DFT results

1. Y4RhAl3 (Pmm2): r2SCAN meta-GGA energy of formation -0.55 eV per atom
2. Ta-Pd-Sn compound TaPd15Sn4 (#123): r2SCAN meta-GGA energy of formation -0.50 eV per atom
3. K4ScPu3O12 (I4/m): r2SCAN+U energy of formation -2.72 eV per atom
4. Sc3Ni3Zn (Cmcm): r2SCAN meta-GGA energy of formation -0.46 eV per atom
5. Zr-Co-Al compound Zr11Co4Al9 (#65): r2SCAN meta-GGA energy of formation -0.48 eV per atom
6. ordered K0.5Li0.5YCl4 (#10): r2SCAN+rVV10 energy of formation -2.50 eV per atom
7. Ca-Sc-Pt compound CaSc4Pt5 (#123): r2SCAN meta-GGA energy of formation -1.26 eV per atom
8. Mn5Pd6Al (Immm): r2SCAN meta-GGA energy of formation -0.58 eV per atom